Q: What does HSE06 give for V₆O₇F₅ (Pm, no. 6)?
A: The sizes of the largest moments within atomic spheres (V) is 1.49 μB.

Q: What does r2SCAN+U give for UGa₂Br₆ (P2₁/c, no. 14)?
A: The field gradient Vzz (Ga) is -0.51 ×10²¹ V/m², the field gradient's asymmetry (Ga) is 0.61, the quadrupole coupling size (Ga) is 2.12 MHz and the highest NQR line (Ga) is 1.12 MHz.

Task: estimate the r2SCAN+U result for MgCuGe₂O₆ (C2/c, no. 15).
Answer: mean Bader basin volume (Cu) 9.4 Å³, mean Bader basin volume (Mg) 4.6 Å³, mean Bader basin volume (Ge) 7.7 Å³ and mean Bader basin volume (O) 13.4 Å³

Task: estimate the r2SCAN result for CuLaSrSi₃ (Fmmm, no. 69).
Answer: shear modulus 59.2 GPa, Young's modulus 142 GPa, Poisson ratio 0.20, density 4.73 g/cm³, hydrostatic bulk modulus 78.1 GPa and universal anisotropy index 0.14

Q: What does r2SCAN+U give for NiGeSbO₆ (P3̄1c, no. 163)?
A: The electron mass (in the ab plane) is 5.8 m_e and the electron mass (along c) is 6.5 m_e.

Q: What does r2SCAN+rVV10 give for C₂₆H₂₈CoN₆O₈ (P1̄, no. 2)?
A: The site moments (Co) is 2.59 μB.

Task: estimate the r2SCAN result for YCuSnSe2S (Cmcm).
Answer: calculated least direct gap with spin-orbit coupling 1.73 eV

Task: estimate the r2SCAN result for Mg3Ni4As4 (Immm).
Answer: absorption of a small sphere in water (400 to 700 nm) 14 μm²/μm³ and absorption of a small sphere in water (700 to 1350 nm) 7.2 μm²/μm³

Q: What does r2SCAN+rVV10 give for CaTlNaCl₆ (P3̄1c, no. 163)?
A: The electron mass (in the ab plane) is 1.5 m_e and the electron mass (along c) is 1.6 m_e.

Task: estimate the r2SCAN result for ZrSc₄P₅ (Immm, no. 71).
Answer: plasma frequency 3.48 eV, rms Fermi velocity 6.79 ×10⁵ m/s, resistivity times mean free path 28.5 ×10⁻¹⁶ Ω m², lowest plasma frequency 2.79 eV, highest plasma frequency 3.86 eV and resistivity times mean free path along best axis 24.2 ×10⁻¹⁶ Ω m²

Task: estimate the r2SCAN result for CsRb(NO3)2 (C2/c).
Answer: hole mass (at 3° from [101]) 9.5 m_e, hole mass (along b) 11 m_e and hole mass (at 9° from [10−1]) 40 m_e

Q: What does r2SCAN+rVV10 give for MoV₄Se₁₀ (R3m, no. 160)?
A: The nearest neighbours (V–Se) is 2.49 Å and the nearest neighbours (Mo–Se) is 2.53 Å.

Task: estimate the r2SCAN+U result for MnFeP₂O₈ (Pmn2₁, no. 31).
Answer: gap slope with pressure -38.0 meV/GPa, calculated gap slope with log volume 2.03 eV, calculated least direct gap slope with log volume 2.26 eV, log moment slope with log volume 0.10 and hydrostatic bulk modulus 53.5 GPa

Q: What does r2SCAN give for Bi₂ZnPt₇P₂ (I4/mmm, no. 139) (remark: metallic, and in good metals electrons carry most of the heat)?
A: The bulk over shear modulus is 2.98, the longitudinal sound speed is 3.93 km/s, the transverse sound speed is 1.89 km/s, the mean sound speed is 2.13 km/s, the Debye temperature is 239 K and the minimum lattice thermal conductivity is 0.61 W/(m K).

Task: estimate the r2SCAN+rVV10 result for Na2PrSmSe4 (P2/m) (remark: 4f levels left out).
Answer: calculated least direct gap 2.08 eV

Task: estimate the r2SCAN+rVV10 result for InScSe₃ (Cmc2₁, no. 36).
Answer: mean Bader charge (Sc) 1.80 e, mean Bader charge (In) 1.20 e and mean Bader charge (Se) -1.00 e